First-principles data

Calculations on a (11-20)-cut slab of TiZnGa (about 8 Å thick, with indium in place of the outermost gallium) with DFT-PBEsol yield a density of states N(E) averaged over approximately EF ± 0.2 eV of 0.684 states/eV per atom.
With DFT (r2SCAN), we obtain for a (100)-oriented RhAg2F8 surface (space group C2/m, #12) (9.6 Å thick film) (remark: doubtful: the cells may be in different spin or electronic states, so their differences needn't come from the stated change) a density of states N(E) averaged over approximately EF ± 0.2 eV of 0.440 states/eV per atom and a spin polarization ratio near the Fermi energy of -62.98 %.
Calculations on ZrMnGe (space group I4/mmm, #139) with hybrid DFT (HSE06) yield a density of states N(E) averaged over approximately EF ± 0.2 eV of 0.332 states/eV per atom, a spin polarization ratio near the Fermi energy of -25.41 % and a largest local magnetic moment (spin contribution) of 4.117 Bohr magnetons.
With DFT-PBEsol, we obtain for the (100) surface of HfPt7 (space group I4/mmm) (7.9 Å film) a density of states N(E) averaged over approximately EF ± 0.2 eV of 0.981 states/eV per atom.
Calculations on a (110)-oriented FeCr2Se4 surface (space group C2/m, #12) (17.0 Å thick film) with DFT (r2SCAN) yield a density of states N(E) averaged over approximately EF ± 0.2 eV of 0.398 states/eV per atom, a spin polarization ratio near the Fermi energy of 20.16 % and a largest local magnetic moment (spin contribution) of 3.272 Bohr magnetons.
With DFT-PBEsol, we obtain for Au3Cu2 (space group C2/m) a density of states N(E) averaged over approximately EF ± 0.2 eV of 0.287 states/eV per atom.
Calculations on a (001)-oriented Pd4Te surface (space group P-421c, #114) (5.7 Å thick film) with hybrid DFT (HSE06) yield a density of states N(E) averaged over approximately EF ± 0.2 eV of 0.435 states/eV per atom.
Calculations on a (100)-oriented FeRh2Co surface (space group I-4m2, #119) (7.3 Å thick film) with hybrid DFT (HSE06) yield a density of states N(E) averaged over approximately EF ± 0.2 eV of 0.440 states/eV per atom, a spin polarization ratio near the Fermi energy of -49.58 % and a largest local magnetic moment (spin contribution) of 3.541 Bohr magnetons.
Calculations on a (001)-oriented AgIn4 surface (space group I4/m, #87) (4.9 Å thick film) with DFT (r2SCAN) (remark: doubtful) yield a density of states N(E) averaged over approximately EF ± 0.2 eV of 0.643 states/eV per atom.
Calculations on a (110)-oriented RhCoAl2 surface (space group Fm-3m, #225) (16.4 Å thick film) with hybrid DFT (HSE06) yield a density of states N(E) averaged over approximately EF ± 0.2 eV of 0.203 states/eV per atom.
With DFT-PBEsol, we obtain for the (11-20) surface of Pt4Cu3Al3 (space group P3m1) (4.2 Å film) (remark: doubtful) a density of states N(E) averaged over approximately EF ± 0.2 eV of 0.408 states/eV per atom.
With mBEEF, we obtain for a (10-10)-cut slab of MgYAl (about 9 Å thick, with lanthanum in place of the outermost yttrium) (remark: doubtful) a density of states N(E) averaged over approximately EF ± 0.2 eV of 0.752 states/eV per atom.